Simulation summary

| compound | space group | case | theory | remark | formation energy [eV] |
|---|---|---|---|---|---|
| Zr6CoAs2 | P31m | neutral Zr interstitial, 27-atom cell, from the pure elements | r2SCAN meta-GGA | - | 5.17 |
| CsKZnSn | Ama2 | neutral Cs vacancy, 32-atom cell, from the pure elements | r2SCAN+rVV10 | - | 1.22 |
| YCoIn5 | P4/mmm | neutral In-on-Y antisite, 28-atom cell, from the pure elements | r2SCAN meta-GGA | - | 3.39 |
| V2MoRu | P4/mmm | neutral vanadium antisite on the Ru site, 32-atom cell, from the pure elements | vdW-DF2 | doubtful: it includes the strain energy of another functional's geometry | 0.15 |
| Co2Ni2Si3Ge5 | Cm | neutral Si vacancy (site 3 of 3), 36-atom cell, from the pure elements | HSE06 hybrid DFT | doubtful: it includes the strain energy of another functional's geometry | 1.64 |
| In3Ga3As4Sb2 | Pmm2 | neutral In vacancy (site 2 of 3), 24-atom cell, from the pure elements | PET-MAD-S 1.6 (machine-learned potential) | - | 2.48 |
| Ti4MoAl3 | P4/mmm | neutral Ti vacancy, 32-atom cell, from the pure elements | HSE06 hybrid DFT | doubtful: it includes the strain energy of another functional's geometry | 1.83 |
| Cd3S2Te | Cm | neutral Te vacancy (site 2 of 2), 36-atom cell, from the pure elements | r2SCAN meta-GGA | - | 2.43 |
| BaFeCoP2 | I-4m2 | neutral Co antisite on the Fe site, 25-atom cell, from the pure elements | DFT (PBEsol) | - | 0.12 |
| Si8Ge3Sn5 | P1 | neutral Ge vacancy (next to 1 Si and 3 Sn), 32-atom cell, from the pure elements | r2SCAN meta-GGA | - | 1.98 |
| L12 PuAl3 | - | neutral Al vacancy, 32-atom cell, Pu-rich | PET-OMat-S (machine-learned potential) | - | 1.45 |
| La2Pd4Zn3In | P-4m2 | neutral La-on-Pd antisite (site 1 of 3), 30-atom cell, from the pure elements | DFT (PBEsol) | - | 1.89 |
| Ti2Pt2GeSi | R3m | neutral Ge vacancy (site 2 of 2), 48-atom cell, from the pure elements | PET-OMat-S (machine-learned potential) | - | 3.43 |
| MnPd14Ag | P4/mmm | neutral Ag antisite on the Pd site (site 2 of 5), 32-atom cell, from the pure elements | DFT (PBEsol) | - | -0.12 |
| Zn8STe7 | R3m | neutral Te vacancy (site 6 of 7), 48-atom cell, from the pure elements | BEEF-vdW | doubtful: it includes the strain energy of another functional's geometry | 2.47 |
| La2Ir4GaAs3 | P-4m2 | neutral As vacancy (5-fold site), 30-atom cell, from the pure elements | PET-OMAD-S (machine-learned potential) | - | 2.98 |